{"formula": "interstitial H in amorphous Ga-Zn oxide (Ga:Zn = 1:1)", "case": "162-atom sample no. 6", "xc": "HISS", "remark": "a learned potential made the glass; not checked against measurements", "transition level below conduction band (+1/-1, between each charge's most stable site, counting only the hydride at -1) [eV]": -0.08, "transition level below conduction band (+1/-1, between each charge's most stable site) [eV]": -0.08}
{"formula": "O interstitial in amorphous InGaZnO4", "case": "at a site where it rests at charge 0 as a peroxide ion, with O bonded to In at 2.22 Å, and O bonded to Ga at 1.92 Å, Ga at 2.08 Å, In at 2.39 Å", "xc": "HSE06 (relaxed in HSE06)", "remark": "a learned potential made the glass; not checked against measurements, and a related check on crystals missed; the RPA puts such levels lower in energy; one site in one model; includes a lasting rearrangement of the glass", "transition level below conduction band (0/-2) [eV]": 1.22}
{"formula": "interstitial O in amorphous In-Ga-Zn oxide (In:Ga:Zn = 4:1:1)", "case": "at a site where it rests at charge 0 as a peroxide ion, with O bonded to In at 2.21 Å, In at 2.24 Å, and O bonded to In at 2.16 Å, In at 2.19 Å, In at 2.36 Å", "xc": "DD-PBE0", "remark": "a learned potential made the glass; not checked against measurements, and a related check on crystals missed; a single hole may be bound too weakly; one site in one model; includes a lasting rearrangement of the glass", "transition level below conduction band (0/-1) [eV]": 0.58, "transition level below conduction band (-1/-2) [eV]": 1.37, "transition level above valence band (0/-1) [eV]": 2.38, "transition level above valence band (-1/-2) [eV]": 1.59}
{"formula": "single Cl-for-O substitution in an amorphous oxide with cation composition In:Ga:Zn = 1:3:6", "case": "averaged over sites", "xc": "HSE06 (relaxed in HSE06)", "remark": "a learned potential made the glass; not checked against measurements; some of its traps are shallow in r2SCAN, and may ionise in a larger cell", "transition level below conduction band (+1/-1) [eV]": -0.33}